Computed values

BaNbP2O8 (C2/m, no. 12) by HSE06 → theoretical band gap 2.3 eV
AgKCs2O2 (Pnnm, no. 58) by r2SCAN+rVV10 → E_hull 48 meV/atom, cohesive energy Ec 2.94 eV per atom, volumetric mass density 4.89 g/cm³
CuRuCaSi2 (I-4m2, no. 119) by r2SCAN (remark: metallic, and in good metals electrons carry most of the heat) → carrier thermal conductivity at 300 K according to the Wiedemann–Franz law 32 W m⁻¹ K⁻¹, Pugh's ratio B/G 1.81, compressional wave velocity 6.15 km/s, S-wave velocity VS 3.47 km/s, mean sound velocity vm 3.86 km/s, ΘD 453 K, minimum lattice thermal conductivity κ_min 1.1 W m⁻¹ K⁻¹
Ni2NbTeSe2 (P2_1/m, no. 11) by r2SCAN+rVV10 → electronic DOS at the Fermi energy 0.58 per eV per atom
antifluorite PtK2Br6 by r2SCAN + SOC → valence-band spin splitting Δv 0.00 meV, coefficient α of the SOC-induced valence-band spin splitting 0.00 eV Å, spin splitting ΔCB 0.00 meV, conduction-band spin-splitting coefficient α 0.00 eV Å
AlPtTa2 (Immm, no. 71) by r2SCAN → (ρλ)_max (worst transport axis) 21.1 ×10⁻¹⁶ Ω m²
La5Au3Al17 (I4mm) by r2SCAN → average volume of lanthanum atoms by Bader partitioning 23.3 Å^3, average volume of gold atoms by Bader partitioning 35.5 Å^3, average volume of aluminum atoms by Bader partitioning 17.8 Å^3
CdAgCsCl4 (P2_1/m, no. 11) by HSE06 → theoretical smallest direct gap 3.87 eV, theoretical Eg^SOC 3.82 eV